Calculated properties

crystal & space group & case & method & result \\
\hline
VTaSi2 & No. 47 & at 20 GPa & LDA & N(E) within ~0.2 eV of EF 0.599 states/eV per atom \\
VPtSe2Te2 & Pm & - & PBE+D3(BJ) & E_f -0.4 eV per atom \\